{"formula": "ordered Mg0.5Hg0.5O", "sg": "#15", "xc": "r²SCAN", "modulus of the oxygen nuclear quadrupole coupling e²Qq/h [MHz]": 8.00, "highest ν_NQR(O) [MHz]": 2.40}
{"formula": "HfMnPt6", "sg": "P4/mmm", "xc": "r²SCAN", "modulus of the manganese nuclear quadrupole coupling e²Qq/h [MHz]": 3.87, "highest ν_NQR(Mn) [MHz]": 1.16}
{"formula": "SnIn2K2O6", "sg": "#12", "xc": "r²SCAN", "modulus of the indium nuclear quadrupole coupling e²Qq/h [MHz]": 143, "highest ν_NQR(In) [MHz]": 23.9, "Sn-site Vzz [×10²¹ V/m²]": 6.51, "asymmetry parameter of the electric field gradient at Sn": 0.17}
{"formula": "SbSCl", "sg": "#62", "xc": "r²SCAN+rVV10", "modulus of the sulfur nuclear quadrupole coupling e²Qq/h [MHz]": 9.83, "highest ν_NQR(S) [MHz]": 5.56, "Cl-site Vzz [×10²¹ V/m²]": -9.89, "asymmetry parameter of the electric field gradient at Cl": 0.22, "modulus of the chlorine nuclear quadrupole coupling e²Qq/h [MHz]": 19.5, "highest ν_NQR(Cl) [MHz]": 9.84}
{"formula": "SrKBr3", "sg": "#148", "xc": "r²SCAN+rVV10", "modulus of the strontium nuclear quadrupole coupling e²Qq/h [MHz]": 4.42, "highest ν_NQR(Sr) [MHz]": 0.737, "Br-site Vzz [×10²¹ V/m²]": -3.81, "asymmetry parameter of the electric field gradient at Br": 0.44, "modulus of the bromine nuclear quadrupole coupling e²Qq/h [MHz]": 28.4, "highest ν_NQR(Br) [MHz]": 14.7}
{"formula": "N2H4·H2O", "sg": "#152", "xc": "r²SCAN+rVV10", "modulus of the nitrogen nuclear quadrupole coupling e²Qq/h [MHz]": 5.05, "highest ν_NQR(N) [MHz]": 4.83}
{"formula": "PuCaCs2Cl6", "sg": "#225", "xc": "r²SCAN+U", "modulus of the calcium nuclear quadrupole coupling e²Qq/h [MHz]": 0.067, "highest ν_NQR(Ca) [MHz]": 0.014, "Cl-site Vzz [×10²¹ V/m²]": 2.83, "asymmetry parameter of the electric field gradient at Cl": 0.07, "modulus of the chlorine nuclear quadrupole coupling e²Qq/h [MHz]": 5.58, "highest ν_NQR(Cl) [MHz]": 2.79}
{"formula": "MoScBa2O6", "sg": "#139", "xc": "r²SCAN+U", "modulus of the scandium nuclear quadrupole coupling e²Qq/h [MHz]": 10.8, "highest ν_NQR(Sc) [MHz]": 2.31, "Mo-site Vzz [×10²¹ V/m²]": 5.57, "asymmetry parameter of the electric field gradient at Mo": 0.00, "modulus of the molybdenum nuclear quadrupole coupling e²Qq/h [MHz]": 2.96, "highest ν_NQR(Mo) [MHz]": 0.889}
{"formula": "CrMg2SrH8", "sg": "#164", "xc": "r²SCAN", "modulus of the magnesium nuclear quadrupole coupling e²Qq/h [MHz]": 4.34, "highest ν_NQR(Mg) [MHz]": 1.30, "Cr-site Vzz [×10²¹ V/m²]": 1.70, "asymmetry parameter of the electric field gradient at Cr": 0.00, "modulus of the chromium nuclear quadrupole coupling e²Qq/h [MHz]": 6.17, "highest ν_NQR(Cr) [MHz]": 3.09}
{"formula": "BiTiSe2", "sg": "P2/c", "xc": "r²SCAN", "modulus of the titanium nuclear quadrupole coupling e²Qq/h [MHz]": 18.5, "highest ν_NQR(Ti) [MHz]": 3.97, "Se-site Vzz [×10²¹ V/m²]": 11.2, "asymmetry parameter of the electric field gradient at Se": 0.04}
{"formula": "Cs6H3IBr2", "sg": "#12", "xc": "r²SCAN+rVV10", "modulus of the bromine nuclear quadrupole coupling e²Qq/h [MHz]": 16.3, "highest ν_NQR(Br) [MHz]": 8.18}
{"formula": "HfSc2As3", "sg": "#139", "xc": "r²SCAN", "modulus of the hafnium nuclear quadrupole coupling e²Qq/h [MHz]": 625, "highest ν_NQR(Hf) [MHz]": 134}
{"formula": "La2GeO2S3", "sg": "#62", "xc": "r²SCAN", "modulus of the germanium nuclear quadrupole coupling e²Qq/h [MHz]": 43.1, "highest ν_NQR(Ge) [MHz]": 7.18, "O-site Vzz [×10²¹ V/m²]": 0.43, "asymmetry parameter of the electric field gradient at O": 0.81, "modulus of the oxygen nuclear quadrupole coupling e²Qq/h [MHz]": 0.268, "highest ν_NQR(O) [MHz]": 0.073}
{"formula": "AlPdRuSc", "sg": "#99", "xc": "r²SCAN", "modulus of the ruthenium nuclear quadrupole coupling e²Qq/h [MHz]": 29.9, "highest ν_NQR(Ru) [MHz]": 8.96, "Pd-site Vzz [×10²¹ V/m²]": -6.54, "asymmetry parameter of the electric field gradient at Pd": 0.00, "modulus of the palladium nuclear quadrupole coupling e²Qq/h [MHz]": 104, "highest ν_NQR(Pd) [MHz]": 31.3}
{"formula": "GaZn2Pt4Ti", "sg": "#123", "xc": "r²SCAN", "modulus of the gallium nuclear quadrupole coupling e²Qq/h [MHz]": 6.61, "highest ν_NQR(Ga) [MHz]": 3.31}
{"formula": "UH2Br2", "sg": "#12", "xc": "r²SCAN+rVV10", "modulus of the bromine nuclear quadrupole coupling e²Qq/h [MHz]": 39.4, "highest ν_NQR(Br) [MHz]": 19.8}
{"formula": "InZr4MgN2", "sg": "#187", "xc": "r²SCAN", "modulus of the indium nuclear quadrupole coupling e²Qq/h [MHz]": 466, "highest ν_NQR(In) [MHz]": 77.7, "N-site Vzz [×10²¹ V/m²]": -0.32, "asymmetry parameter of the electric field gradient at N": 0.00, "modulus of the nitrogen nuclear quadrupole coupling e²Qq/h [MHz]": 0.156, "highest ν_NQR(N) [MHz]": 0.117}
{"formula": "GaBiSr2Se5", "sg": "#36", "xc": "r²SCAN+rVV10", "modulus of the gallium nuclear quadrupole coupling e²Qq/h [MHz]": 15.7, "highest ν_NQR(Ga) [MHz]": 7.93}
{"formula": "NiNaCs2Br6", "sg": "#164", "xc": "r²SCAN+U+rVV10", "modulus of the sodium nuclear quadrupole coupling e²Qq/h [MHz]": 0.786, "highest ν_NQR(Na) [MHz]": 0.393, "Ni-site Vzz [×10²¹ V/m²]": -0.07, "asymmetry parameter of the electric field gradient at Ni": 0.00, "modulus of the nickel nuclear quadrupole coupling e²Qq/h [MHz]": 0.265, "highest ν_NQR(Ni) [MHz]": 0.133}
{"formula": "HfCuSi", "sg": "I4/mmm", "xc": "r²SCAN", "modulus of the copper nuclear quadrupole coupling e²Qq/h [MHz]": 8.57, "highest ν_NQR(Cu) [MHz]": 4.59, "Si-site Vzz [×10²¹ V/m²]": 1.76, "asymmetry parameter of the electric field gradient at Si": 0.00}
{"formula": "InCrSn2Cl8", "sg": "P-1", "xc": "r²SCAN+U+rVV10", "modulus of the chromium nuclear quadrupole coupling e²Qq/h [MHz]": 9.48, "highest ν_NQR(Cr) [MHz]": 4.76, "Sn-site Vzz [×10²¹ V/m²]": -8.67, "asymmetry parameter of the electric field gradient at Sn": 0.22}
{"formula": "RhNiMo", "sg": "#44", "xc": "r²SCAN", "modulus of the nickel nuclear quadrupole coupling e²Qq/h [MHz]": 3.61, "highest ν_NQR(Ni) [MHz]": 1.83, "Rh-site Vzz [×10²¹ V/m²]": 4.17, "asymmetry parameter of the electric field gradient at Rh": 0.51}
{"formula": "InNa2K3Br6", "sg": "#12", "xc": "r²SCAN+rVV10", "modulus of the indium nuclear quadrupole coupling e²Qq/h [MHz]": 24.9, "highest ν_NQR(In) [MHz]": 3.98}
{"formula": "HfZrSbP", "sg": "P-3m1", "xc": "r²SCAN", "modulus of the zirconium nuclear quadrupole coupling e²Qq/h [MHz]": 6.69, "highest ν_NQR(Zr) [MHz]": 2.01, "Sb-site Vzz [×10²¹ V/m²]": -4.16, "asymmetry parameter of the electric field gradient at Sb": 0.00, "modulus of the antimony nuclear quadrupole coupling e²Qq/h [MHz]": 54.6, "highest ν_NQR(Sb) [MHz]": 16.4}